At the DFT-r2SCAN level, a freestanding 1.24 nm (010) film of titanium disilicide (Fddd, No. 70) (with a the shortest axis and c the longest, 18 atomic layers, both faces Si-terminated and cut 0.72 Å above the next Ti layer, with 4.9 Cl atoms/nm² adsorbed in an ordered layer on the top face, 300 K, current along [100], by projection on atomic spheres) shows a proportion of the total ballistic conductance G_bal in atomic plane 12 from the top (a plane of silicon) of 1.7 %, a proportion of the total ballistic conductance G_bal in atomic plane 13 from the top (a plane of silicon) of 1.5 %, a proportion of the total ballistic conductance G_bal in atomic plane 14 from the top (a plane of titanium) of 13.9 %, a proportion of the total ballistic conductance G_bal in atomic plane 15 from the top (a plane of silicon) of 1.5 %, a proportion of the total ballistic conductance G_bal in atomic plane 16 from the top (a plane of silicon) of 1.8 % and a proportion of the total ballistic conductance G_bal in atomic plane 17 from the top (a plane of titanium) of 19.3 %. According to DFT-r2SCAN, a freestanding 1.79 nm (100) film of tantalum monocarbide (Fm-3m, No. 225) (8 atomic layers, 300 K, current along [011], by projection on atomic spheres) has a layer-resolved ballistic conductance fraction (layer 1 from the top, mixed Ta–C plane) of 12.0 %, a layer-resolved ballistic conductance fraction (layer 2 from the top, mixed Ta–C plane) of 13.8 %, a layer-resolved ballistic conductance fraction (layer 3 from the top, mixed Ta–C plane) of 11.8 % and a layer-resolved ballistic conductance fraction (layer 4 from the top, mixed Ta–C plane) of 12.5 %. According to DFT-r2SCAN, a freestanding 0.75 nm (101) film of copper dialuminide (I4/mcm, No. 140) (12 atomic layers, both faces Al-terminated and cut 0.34 Å above the next Cu layer, with 4.3 Cl atoms/nm² adsorbed in an ordered layer on the top face, 300 K, current along [1-1-1], by projection on atomic spheres) has a fraction of the ballistic conductance carried by the adsorbed Cl atoms of 3.5 %, a proportion of the total ballistic conductance G_bal in atomic plane 1 from the top (a plane of aluminum) of 4.8 %, a proportion of the total ballistic conductance G_bal in atomic plane 2 from the top (a plane of copper) of 12.8 %, a proportion of the total ballistic conductance G_bal in atomic plane 3 from the top (a plane of aluminum) of 4.8 %, a proportion of the total ballistic conductance G_bal in atomic plane 4 from the top (a plane of aluminum) of 5.2 % and a proportion of the total ballistic conductance G_bal in atomic plane 5 from the top (a plane of copper) of 12.3 %. According to DFT-r2SCAN, a freestanding 1.06 nm (100) film of titanium mononitride (Fm-3m, No. 225) (5 atomic layers, with 5.6 O atoms/nm² adsorbed in an ordered layer on the top face, 300 K, current along [011], by projection on atomic spheres) (remark: partly reconstructed from the ideal cut) has a fraction of the ballistic conductance carried by the adsorbed O atoms of 0.1 %, a layer-resolved ballistic conductance fraction (layer 1 from the top, mixed Ti–N plane) of 10.1 %, a layer-resolved ballistic conductance fraction (layer 2 from the top, mixed Ti–N plane) of 18.1 %, a layer-resolved ballistic conductance fraction (layer 3 from the top, mixed Ti–N plane) of 21.3 %, a layer-resolved ballistic conductance fraction (layer 4 from the top, mixed Ti–N plane) of 26.8 % and a layer-resolved ballistic conductance fraction (layer 5 from the top, mixed Ti–N plane) of 23.6 %. According to DFT-r2SCAN, a free-standing 1.53 nm thick (111) film of Al2Sc (Fd-3m) (13 atomic layers, both faces Al-terminated and cut 1.64 Å above the next Sc layer, 300 K, current along [10-1], by projection on atomic spheres) has a proportion of the total ballistic conductance G_bal in atomic plane 1 from the top (a plane of aluminum) of 4.8 %, a proportion of the total ballistic conductance G_bal in atomic plane 2 from the top (a plane of scandium) of 13.2 %, a proportion of the total ballistic conductance G_bal in atomic plane 3 from the top (a plane of aluminum) of 1.0 %, a proportion of the total ballistic conductance G_bal in atomic plane 4 from the top (a plane of scandium) of 15.1 %, a proportion of the total ballistic conductance G_bal in atomic plane 5 from the top (a plane of aluminum) of 3.5 % and a proportion of the total ballistic conductance G_bal in atomic plane 6 from the top (a plane of scandium) of 11.9 %. According to DFT-r2SCAN, a freestanding 1.27 nm (101) film of Os2Al3 (I4/mmm, No. 139) (21 atomic layers, both faces Al-terminated and cut 0.59 Å above the next Al layer, 300 K, current along [010], by projection on atomic spheres) (remark: magnetic here, unlike the bulk, perhaps spuriously; functionals differ widely on its moments) has a proportion of the total ballistic conductance G_bal in atomic plane 13 from the top (a plane of osmium) of 10.3 %, a proportion of the total ballistic conductance G_bal in atomic plane 14 from the top (a plane of osmium) of 11.1 %, a proportion of the total ballistic conductance G_bal in atomic plane 15 from the top (a plane of aluminum) of 1.2 %, a proportion of the total ballistic conductance G_bal in atomic plane 16 from the top (a plane of aluminum) of 0.5 %, a proportion of the total ballistic conductance G_bal in atomic plane 17 from the top (a plane of aluminum) of 0.9 % and a proportion of the total ballistic conductance G_bal in atomic plane 18 from the top (a plane of osmium) of 7.9 %. At the DFT-r2SCAN level, a free-standing 1.91 nm diameter [2-1-10] nanowire of MoP (P-6m2) (64 atoms per repeat, as Mo32P32, 300 K, current along the wire, by projection on atomic spheres) (remark: magnetic here, unlike the bulk, perhaps spuriously) shows a ballistic conductance projected onto the under-coordinated atoms, normalised to the total of 44.0 %. At the DFT-r2SCAN level, an unsupported nanowire of diameter 1.19 nm with its axis along [0001], made of Ni2Al3 (P-3m1, No. 164) (40 atoms per repeat, as Al24Ni16, 300 K, current along the wire, by projection on atomic spheres) shows a ballistic conductance projected onto the under-coordinated atoms, normalised to the total of 67.0 %. At the DFT-r2SCAN level, a freestanding 1.13 nm (101) film of titanium trialuminide (I4/mmm, No. 139) (D022 structure, 13 atomic layers, both faces Al-terminated and cut 0.87 Å above the next Al layer, 300 K, current along [010], by projection on atomic spheres) shows a proportion of the total ballistic conductance G_bal in atomic plane 1 from the top (a plane of aluminum) of 3.7 %, a proportion of the total ballistic conductance G_bal in atomic plane 2 from the top (a plane of aluminum) of 1.2 %, a proportion of the total ballistic conductance G_bal in atomic plane 3 from the top (a plane of titanium) of 27.7 %, a proportion of the total ballistic conductance G_bal in atomic plane 4 from the top (a plane of aluminum) of 1.7 %, a proportion of the total ballistic conductance G_bal in atomic plane 5 from the top (a plane of aluminum) of 1.3 % and a proportion of the total ballistic conductance G_bal in atomic plane 6 from the top (a plane of aluminum) of 1.3 %. At the DFT-r2SCAN level, an unsupported nanowire of diameter 1.06 nm with its axis along [001], made of titanium monosilicide (Pnma, No. 62) (30 atoms per repeat, as Ti15Si15, 300 K, current along the wire, by projection on atomic spheres) (remark: magnetic here, unlike the bulk, perhaps spuriously; another spin state competes) shows a ballistic conductance projected onto the under-coordinated atoms, normalised to the total of 81.0 %. According to DFT-r2SCAN, a freestanding 0.63 nm (110) film of ruthenium aluminide (Pm-3m, No. 221) (3 atomic layers, with 7.9 F atoms/nm² adsorbed in an ordered layer on the top face, 300 K, current along [001], by projection on atomic spheres) has a fraction of the ballistic conductance carried by the adsorbed F atoms of 0.9 %.